Q: What does SCAN give for tetragonal Ti4H5 (space group P-42m, no. 111) (under biaxial strain of -3% in the (001) plane)?
A: The density of states within about 0.2 eV of the Fermi energy is 0.535 states/eV per atom.

Task: estimate the DFT-PBEsol result for KGeAsBr2 (space group P-6m2) (at 1.5 GPa).
Answer: density of states within about 0.2 eV of the Fermi energy 1.154 states/eV per atom

Task: estimate the AM05 result for tetragonal Ag2PdGeO4 (space group I-4m2, no. 119).
Answer: density of states within about 0.2 eV of the Fermi energy 0.353 states/eV per atom

Q: What does PBE+D3 give for orthorhombic carborundum (space group Pmma, no. 51)?
A: The density of states within about 0.2 eV of the Fermi energy is 0.199 states/eV per atom and the mean Fermi velocity ⟨v_F⟩ is 8.565 10⁵ m/s.